Calculations on a pair made of a substitutional C impurity at the N site and a substitutional C impurity at the N site in c-BN (charge +1, spin 1/2, about C2v symmetry, nucleus: B with 4 N at 1.56 to 1.57 Å, 2.82 Å from the atom with the most spin) with PBEsol on HSE06 geometries yield an isotropic hyperfine parameter a for ¹¹B of -1.75 MHz, an A_dip(¹¹B) (A∥ = A_iso + 2A_dip) of -0.28 MHz, an e²qQ/h for ¹¹B of -0.09 MHz and a N↑ − N↓ in the atom's Voronoi cell of -0.001 electrons.